DFT results

| formula | symmetry | case | method | remark | result |
|---|---|---|---|---|---|
| ordered Al0.5In0.5N | Pm | Pm-ordered, unlike-pair fraction 56% | DFT (PBE) | doubtful: it includes the strain energy of another functional's geometry | energy relative to the Pm order with 44% unlike pairs -15.78 meV/atom |
| Al4Hf3C6 | R-3m | - | DFT (PBE) | - | density of states within about 0.4 eV of the Fermi level 0.139 states/eV per atom |